Calculations on tetragonal AgZn2AlSe4 [#121] with DFT (r2SCAN) yield a lowest optical phonon at the zone centre (negative if imaginary) of 46.22 cm⁻¹, a mean electronic relative permittivity of 6.344, a mean lattice thermal conductivity at 300 K of 3.382 W/(m K), a lattice thermal conductivity across the c axis at 300 K of 3.490 W/(m K), a lattice thermal conductivity along the c axis at 300 K of 3.167 W/(m K) and a mean lattice thermal conductivity at 300 K with a single isotope of each element of 3.428 W/(m K).
With DFT (PBEsol), we obtain for MoW2N3 [Cm] a lowest optical phonon at the zone centre (negative if imaginary) of 130.8 cm⁻¹.
With DFT (r2SCAN), we obtain for rock-salt CaO [Fm-3m] (+1% biaxial strain in the (110) plane) a lowest optical phonon at the zone centre (negative if imaginary) of 267.2 cm⁻¹.
Calculations on orthorhombic SnTaGe2 [#26] with PET-OMat-S (machine-learned potential) (remark: doubtful: it relaxed to a cell whose proportions differ from the given one's by over 8%) yield a lowest optical phonon at the zone centre (negative if imaginary) of -25.51 cm⁻¹.
With DFT (r2SCAN), we obtain for cubic CuBC4N4 [#215] a lowest optical phonon at the zone centre (negative if imaginary) of 82.53 cm⁻¹, a mean electronic relative permittivity of 3.121, a long-wavelength refractive index (mean over directions) of 1.766 and a birefringence (extraordinary less ordinary index) of 0.000.
Calculations on orthorhombic Ta2NbTiN4 [#25] with DFT (PBEsol) yield a lowest optical phonon at the zone centre (negative if imaginary) of 177.0 cm⁻¹, an electron-phonon coupling constant λ of 0.274 and an electrons' mean free path at 300 K of 6.394 nm.
With DFT (PBEsol), we obtain for rhombohedral LaSc2Ga2N5 [#166] a lowest optical phonon at the zone centre (negative if imaginary) of 13.95 cm⁻¹.
Calculations on rhombohedral Ti2W3 [#166] (+2% (0001) biaxial strain) with EAM (force field) yield a lowest optical phonon at the zone centre (negative if imaginary) of 127.2 cm⁻¹.
Calculations on Sn2Pb3Si3 [Cmm2] (+0.5% biaxial strain in the (001) plane) with PET-MAD-S 1.6 (machine-learned potential) yield a lowest optical phonon at the zone centre (negative if imaginary) of 24.45 cm⁻¹.
Calculations on tetragonal CrNi3Zn2 [#123] with DFT (r2SCAN) yield a lowest optical phonon at the zone centre (negative if imaginary) of 107.1 cm⁻¹.
Calculations on TaO [R-3m] (at 4 GPa) with DFT (r2SCAN) yield a lowest optical phonon at the zone centre (negative if imaginary) of 207.3 cm⁻¹.
With SevenNet-0 (machine-learned potential), we obtain for tetragonal Ti4WCo5 [#123] a lowest optical phonon at the zone centre (negative if imaginary) of 41.24 cm⁻¹.
With DFT (r2SCAN), we obtain for trigonal Ga3NAs2 [#156] (+1.2% (10-10) biaxial strain) a lowest optical phonon at the zone centre (negative if imaginary) of 59.38 cm⁻¹.
Calculations on rhombohedral Te2Se [#160] (at 1.5 GPa) with rev-vdW-DF2 yield a lowest optical phonon at the zone centre (negative if imaginary) of 94.07 cm⁻¹.
With PET-OMat-S (machine-learned potential), we obtain for Fe5Ge [P-3m1] a lowest optical phonon at the zone centre (negative if imaginary) of 146.1 cm⁻¹.
Calculations on cubic Zn4OTe3 [#215] (+3% (001) biaxial strain) with DFT (PBEsol) yield a lowest optical phonon at the zone centre (negative if imaginary) of 52.35 cm⁻¹.